Simulation summary

crystal & system & functional & remark & result \\
\hline
the 180° domain wall on (10-10) in wurtzite Ga0.833B0.167N & the zigzag inversion boundary IDB*, one random arrangement of 216 sites & HSE06 on r²SCAN+rVV10 geometries & not checked against measurements & wall energy 320 mJ/m²; mean barrier for the wall to move one step, held flat 548 mJ/m² \\
Si(111) whose top-layer Si atoms each carry one H & etch step (*Si)GeH2Cl → *SiCl + GeH2(g) (GeH2 leaving), cell area 1.15 nm² & RPBE//r²SCAN+rVV10 & r2SCAN+rVV10 missed its lab check on barriers; the products lie above the transition state; the saddle covers only part of the step & activation barrier 1.67 eV; overall barrier (largest rise from any state to a later one, desorption included) 1.67 eV \\
amorphous TiO$_{2}$ surface bearing 4.1 OH groups per nm² & reaction O-H* + Ru(tmm)(CO)3 → O-Ru(CO)3(tmm·H)* (Ru(tmm)(CO)3 = tricarbonyl(trimethylenemethane)ruthenium) at a full inhibitor layer of butanethiol (bound by BuSH + OH* → C4H9S* + H2O; 2.7 per nm²), less one molecule per cell,, 1.46 nm² surface unit cell, gas-phase pressure of 10 Pa & transition-state theory on optB88-vdW//r²SCAN+rVV10 & not checked against measurements; one patch of a glass that a learned potential made; the product can fall back, so it assumes a further step that takes 1 s; with estimated vibrations & log10 of the net rate per site in s⁻¹, ignoring competing reactions (150 °C) -3.3; log10 of the net rate per site in s⁻¹, ignoring competing reactions (250 °C) -4.5; log10 of the net rate per site in s⁻¹, ignoring competing reactions (350 °C) -6.0 \\
decomposition of adsorbed HCOOH to adsorbed HCO and adsorbed OH on Mo(110) with 5.3 preadsorbed Br atoms per nm² & A = 1.12 nm² & harmonic transition-state theory on rev-vdW-DF2 & this method missed its lab check on clean surfaces' barriers; the layer rearranges into a higher form than its reference, and a lower one may exist; any barrier to entering the layer is left out & log10 of the reaction probability per collision from the gas (300 °C, if the layer doesn't block it) 0.0 \\
SiO2 on Si(110) & Si dangling bond (backed by three Si, a centre of the Pb family) near the interface, 0.7 Å into the Si from interface 2, total charge 0, reaction: Si• + HF → Si-F + H & RPBE & one path at one site in one model; the released atom ends up bonded, not free; an end point may not be fully relaxed; more than one step, with one saddle converged; the path dips below its start; not checked against measurements & forward barrier 0.60 eV \\
NiAl(110) with 1.1 fluorine atoms per square nanometre on the terrace & etch step *NiF + *F → NiF2(g) (the Ni is an adatom, and takes F from the terrace), cell area 0.92 nm² & rev-vdW-DF2//r²SCAN+rVV10 & not checked against measurements; the saddle may be that of another motion & reverse barrier (from the adsorbed products) 0.03 eV \\
Co(PF$_{3}$)$_{4}$ adsorbate on the Co/Si-terminated CoSi(100) slab with a pre-existing Si adlayer of 12.8 atoms nm⁻² & A = 1.56 nm² & optB88-vdW//rev-vdW-DF2 & the same calculation in rev-vdW-DF2 missed its lab check on clean surfaces & formation energy (against Co(s), HF(g), PH3(g) and H2(g)) -9.54 eV \\
gaseous NbOCl & name: chlorooxoniobium & r²SCAN-D4//ωB97X-D3(BJ) & not checked against measurements & vertical ionization energy 8.02 eV; adiabatic ionization energy 7.89 eV; vertical electron affinity 1.45 eV; adiabatic electron affinity 1.65 eV; anion vertical detachment energy 1.84 eV \\
gaseous AlF3(CO) & name: carbonyltrifluoroaluminium & binary-encounter-Bethe (BEB) theory on Hartree-Fock orbitals with an ωB97M-V threshold & not checked against measurements; its ionization threshold is unsure & total electron-impact ionization cross section at 200 eV 6.58 Å²; total electron-impact ionization cross section at 500 eV 4.35 Å²; total electron-impact ionization cross section at 1000 eV 2.77 Å² \\
Si (Fd-3m) with Bi on 1.85% of the Si sites (9.2×10²⁰ cm⁻³) & periodic array of neutral dopants, at the undoped r2SCAN lattice, no spin-orbit coupling & HSE06 on r²SCAN geometries & this method missed its lab check & calculated change in the band gap (undoped host with as many electrons in jellium) -0.031 eV; optical effective mass (undoped host with as many electrons in jellium) 0.352 m_e; unscreened plasma energy (undoped host with as many electrons in jellium) 1.90 eV \\
dissociation of adsorbed SiCl$_{2}$OCH(CH$_{3}$)$_{2}$ into adsorbed CH$_{3}$CH(CH$_{3}$)O and SiCl$_{2}$ on Si-terminated C49 TiSi$_{2}$(021) (lattice parameters a < c < b) & - & rev-vdW-DF2 & not checked against measurements & reaction energy (each species adsorbed separately) -0.39 eV \\
amorphous Si4O5N2 & reaction Si-O + H2O → Si-OH + H-O of one molecule with one Si-O bond, at one 1.65 Å bond picked for a low transition state, with the attacked Si bonded to 2 O and 2 N, and the leaving O to 2 Si at an angle of 91° to the bond & r²SCAN+rVV10 & a learned potential made the glass; the highest of 2 saddles & calculated gap of the cell at Γ (at the transition state) 4.24 eV \\